{"compound": "orthorhombic Si2(CN2)N2", "space_group": "No. 41", "system": "(100)-oriented surface", "method": "r2SCAN+rVV10", "γ_surf [J/m2]": 1.50}
{"compound": "B2SO6", "space_group": "P21/c", "system": "(001) surface", "method": "r²SCAN", "γ_surf [J/m2]": 0.12}
{"compound": "Li2TiN2", "space_group": "I41/acd", "system": "(112) surface", "method": "r²SCAN", "γ_surf [J/m2]": 0.93}
{"compound": "monoclinic thorium molybdenum oxide ThMo2O8", "space_group": "No. 14", "system": "(012)-oriented surface", "method": "r²SCAN", "γ_surf [J/m2]": 0.54}
{"compound": "La3SnC", "space_group": "Pm-3m", "system": "(210) surface", "method": "r²SCAN", "remark": "perhaps lowered by a distortion", "γ_surf [J/m2]": 0.92}
{"compound": "V3GaSi5", "space_group": "P3121", "system": "(11-21) surface", "method": "r²SCAN", "γ_surf [J/m2]": 2.16}
{"compound": "cubic Cs2TlAgCl6", "system": "(221)-oriented surface", "method": "r2SCAN+rVV10", "γ_surf [J/m2]": 0.36}
{"compound": "TaW2Co2NiB3", "space_group": "P21/c", "system": "(011) surface, no spin", "method": "r²SCAN", "γ_surf [J/m2]": 3.58}
{"compound": "rhombohedral KTiO(OH)3", "space_group": "No. 167", "system": "(01-12)-oriented surface", "method": "r²SCAN", "γ_surf [J/m2]": 0.26}
{"compound": "orthorhombic zirconium tungsten boride ZrW2B3", "space_group": "No. 63", "system": "(113)-oriented surface", "method": "r²SCAN", "γ_surf [J/m2]": 2.61}
{"compound": "SnSe2", "space_group": "C2/m", "system": "(001) surface", "method": "r2SCAN+rVV10", "γ_surf [J/m2]": 0.21}
{"compound": "orthorhombic Gd3GeO5N", "space_group": "No. 36", "system": "(110)-oriented surface", "method": "r²SCAN", "γ_surf [J/m2]": 1.11}
{"compound": "Ni", "space_group": "Fm-3m", "system": "(111) surface", "experiment": "Ni (Fm-3m): mean surface energy = 2.28 J/m² (solid-vapor surface)", "method": "r²SCAN", "γ_surf [J/m2]": 2.13}
{"compound": "AgI-IV", "system": "(101)-oriented surface", "method": "r2SCAN+rVV10", "γ_surf [J/m2]": 0.25}
{"compound": "γ-NaAlO2", "system": "(001)-oriented surface", "method": "r²SCAN", "γ_surf [J/m2]": 1.65}
{"compound": "monoclinic RbLiBa2Hg2Se2S2F2", "space_group": "No. 12", "system": "(010)-oriented surface", "method": "r2SCAN+rVV10", "γ_surf [J/m2]": 0.37}
{"compound": "SrLaZnTaO6", "space_group": "Pc", "system": "(010) surface", "method": "r²SCAN", "γ_surf [J/m2]": 1.11}
{"compound": "cubic Hf3GeO8", "space_group": "No. 215", "system": "(221)-oriented surface", "method": "r²SCAN", "γ_surf [J/m2]": 1.65}
{"compound": "orthorhombic LuFeO3", "space_group": "Pnma", "system": "(121) surface", "method": "r2SCAN+U", "γ_surf [J/m2]": 1.35}
{"compound": "rhombohedral NaY7Ag2Si6As4", "space_group": "No. 160", "system": "(20-25)-oriented surface", "method": "r²SCAN", "γ_surf [J/m2]": 0.92}
{"compound": "cubic Al4GeO8", "space_group": "No. 216", "system": "(100)-oriented surface", "method": "r²SCAN", "γ_surf [J/m2]": 0.52}
{"compound": "trigonal Li2CaMg2HfN4", "space_group": "No. 164", "system": "(01-14)-oriented surface", "method": "r2SCAN+rVV10", "γ_surf [J/m2]": 1.36}
{"compound": "rhombohedral lithium zirconium nitride LiZr2N3", "space_group": "No. 160", "system": "(0001)-oriented surface", "method": "r²SCAN", "remark": "may be polar", "γ_surf [J/m2]": 0.97}
{"compound": "tetragonal Fe3Co intermetallic", "space_group": "No. 123", "system": "(221)-oriented surface", "method": "r²SCAN", "γ_surf [J/m2]": 2.80}